First-principles data

amorphous In-Ga-Zn oxide (In:Ga:Zn = 2:3:1), In atom (neighbours O at 2.10, 2.13, 2.16, 2.21, 2.23 and 2.36 Å; nearest metal Ga at 3.03 Å; 4.51 Å from the defect) at an O vacancy holding one H (charge 0; as H on metal; the missing O was bonded to 2 Ga and 1 Zn; nearest metals Zn at 2.1 Å, In at 2.1 Å, In at 2.5 Å, Ga at 3.2 Å and Ga at 3.6 Å) by LAK on r²SCAN geometries (remark: a learned potential made the glass; this form is never the stable one in HSE06) => local s spin magnetization inside the PAW sphere 0.003 electrons, p-orbital spin population in the atom's PAW sphere 0.001 electrons, on-site d spin population (PAW sphere) 0.000 electrons
amorphous oxide with a metal composition of In:Ga:Zn = 2:1:3, H atom (neighbours Zn at 1.69 Å (which has 3 O), In at 2.10 Å (4 O); nearest O at 2.75 and 2.83 Å) at an O vacancy holding one H (charge 0; as H on metal; the missing O was bonded to 2 In, 1 Ga and 1 Zn; nearest metals Zn at 2.1 Å, In at 2.2 Å, In at 2.2 Å, Ga at 2.2 Å and Zn at 3.4 Å) by r2SCAN (remark: a learned potential made the glass; this form is never the stable one in HSE06) => local s spin magnetization inside the PAW sphere 0.034 electrons